bare ruthenium(0001), reaction Cu(dmap)2 → C10H23CuN2O2* + H* (by C-H scission; Cu(dmap)2 = bis(1-dimethylamino-2-propoxo)copper), 1.57 nm² cell | RPBE//r2SCAN+rVV10 (remark: not checked against measurements; other bonds change too) | reaction energy with the products still adsorbed, referenced to the separated reactants: -1.06 eV
amorphous SiO2 with 4.1×10¹⁴ OH/cm², reaction AlH3(NMe3) → AlH3* + NMe3 (AlH3(NMe3) = trihydrido(trimethylamine)aluminium) at a full inhibitor layer of (dimethylamino)trimethylsilane (bound by SiMe3(NMe2) + H* → SiC3H9* + C2H7N; 2.8 per nm²), 1.45 nm² cell | HSE06-D3(BJ)//r2SCAN+rVV10 (remark: not checked against measurements; one patch of a glass that a learned potential made; the slab has a lower form) | ΔEr for non-interacting reactants going to non-interacting products: 0.61 eV
amorphous HfO2 with 6.7 OH per nm², reaction C6H15Si* + H2O → C6H16OSi + H* at a full inhibitor layer of butyl(dimethylamino)dimethylsilane (bound by SiMe2(nBu)(NMe2) + H* → SiC6H15* + C2H7N; 2.5 per nm²), 1.19 nm² cell | r2SCAN+rVV10 (remark: this method missed its lab check on layers' densities and losses; one patch of a glass that a learned potential made; other bonds change too) | ΔEr for non-interacting reactants going to non-interacting products: 1.06 eV | energy of desorption of the volatile product: 1.26 eV
clean TiN(100) surface, reaction RuCpEt(CO)2 → Ru(C5H5)(CO)2* + Et* (RuCpEt(CO)2 = dicarbonyl(cyclopentadienyl)(ethyl)ruthenium), 1.16 nm² cell | r2SCAN+rVV10 (remark: not checked against measurements) | annealed-surface reaction energy, separated reactants to adsorbed products: -2.45 eV
bare tungsten(110), reaction C8H10N* + H2 → PhNMe2 + H* at a full inhibitor layer of N,N-dimethylaniline (bound by PhNMe2 → C8H10N* + ½ H2; 2.0 per nm²), 1.48 nm² cell | rev-vdW-DF2//r2SCAN+rVV10 (remark: r2SCAN+rVV10 missed its lab check on layers' densities and losses; other bonds change too) | reaction energy with the products still adsorbed, referenced to the separated reactants: -1.14 eV | ΔEr for non-interacting reactants going to non-interacting products: 1.77 eV | energy of desorption of the volatile product: 2.91 eV
bare Cu(111), reaction Hf(MeCp)2Me2 → Hf(MeCp)Me2* + MeCp* (Hf(MeCp)2Me2 = dimethylbis(methylcyclopentadienyl)hafnium), 1.48 nm² cell | optB88-vdW//r2SCAN+rVV10 (remark: not checked against measurements) | annealed-surface reaction energy, separated reactants to adsorbed products: -0.77 eV